Simulation summary

According to HSE, BaLaNO (R3m) (-2.4% biaxial strain in the (0001) plane) has a calculated energy gap of 1.76 eV. According to GGA-PBEsol, LaZrNO2 (Imma) (remark: doubtful) has a hole effective mass (harmonic mean over directions) of 0.630 mₑ.